DFT results

When Ag2CdSnS4 (Pm) is calculated with r2SCAN+rVV10, the n(Ag 4d) per atom summed over filled states is 9.8, the centre of gravity of the occupied Ag 4d states with respect to the Fermi energy is -3.27 eV, the n(Cd 4d) per atom summed over filled states is 10, the centre of gravity of the occupied Cd 4d states with respect to the Fermi energy is -8.08 eV, the n(Sn 5s) per atom summed over filled states is 1.2 and the centre of gravity of the occupied Sn 5s states with respect to the Fermi energy is -9.17 eV. We ran r2SCAN+rVV10 on C4H12B10O4 (P-1) and found that its n(O 2p) per atom summed over filled states is 4.7 and its mean energy of the filled oxygen 2p states measured from the valence band edge is -3.18 eV. We ran DFT (r2SCAN) on InCu<sub>4</sub>Pd<sub>15</sub> (#123) and found that its n(Pd 4d) per atom summed over filled states is 9.3, its centre of gravity of the occupied Pd 4d states with respect to the Fermi energy is -2.64 eV, its n(Cu 3d) per atom summed over filled states is 9.8, its centre of gravity of the occupied Cu 3d states with respect to the Fermi energy is -2.06 eV, its n(In 5s) per atom summed over filled states is 1.1 and its centre of gravity of the occupied In 5s states with respect to the Fermi energy is -6.37 eV. We ran r2SCAN+rVV10 on mercury peroxide (HgO<sub>2</sub>) (#12) and found that its n(Hg 5d) per atom summed over filled states is 9.8, its mean energy of the filled mercury 5d states measured from the valence band edge is -6.50 eV, its n(O 2p) per atom summed over filled states is 4.5 and its mean energy of the filled oxygen 2p states measured from the valence band edge is -4.32 eV. We ran DFT (r2SCAN) on AlAc<sub>2</sub>KO<sub>5</sub> (#140) and found that its n(K 3p) per atom summed over filled states is 5.9, its mean energy of the filled potassium 3p states measured from the valence band edge is -12.11 eV, its n(Al 3p) per atom summed over filled states is 0.7, its mean energy of the filled aluminum 3p states measured from the valence band edge is -2.87 eV, its n(Ac 6d) per atom summed over filled states is 1.1 and its mean energy of the filled actinium 6d states measured from the valence band edge is -2.14 eV. When GaIn<sub>2</sub>La (#123) is calculated with DFT (r2SCAN), the n(La 5d) per atom summed over filled states is 2.5, the centre of gravity of the occupied La 5d states with respect to the Fermi energy is -2.11 eV, the n(La 4f) per atom summed over filled states is 0.1, the centre of gravity of the occupied La 4f states with respect to the Fermi energy is -1.23 eV, the n(In 5s) per atom summed over filled states is 1.1 and the centre of gravity of the occupied In 5s states with respect to the Fermi energy is -5.12 eV. We ran DFT (r2SCAN) on PdIr<sub>4</sub>Ta<sub>5</sub> (#123) and found that its n(Ta 5d) per atom summed over filled states is 3.9, its centre of gravity of the occupied Ta 5d states with respect to the Fermi energy is -2.83 eV, its n(Ir 5d) per atom summed over filled states is 7.9, its centre of gravity of the occupied Ir 5d states with respect to the Fermi energy is -3.44 eV, its n(Pd 4d) per atom summed over filled states is 9.2 and its centre of gravity of the occupied Pd 4d states with respect to the Fermi energy is -3.94 eV. When Sr<sub>8</sub>Ge<sub>3</sub>N<sub>4</sub> (#9) is calculated with r2SCAN+rVV10, the n(Ge 4s) per atom summed over filled states is 1.4, the mean energy of the filled germanium 4s states measured from the valence band edge is -6.96 eV, the n(Ge 4p) per atom summed over filled states is 3.3, the mean energy of the filled germanium 4p states measured from the valence band edge is -0.88 eV, the n(N 2p) per atom summed over filled states is 4.6 and the mean energy of the filled nitrogen 2p states measured from the valence band edge is -2.29 eV.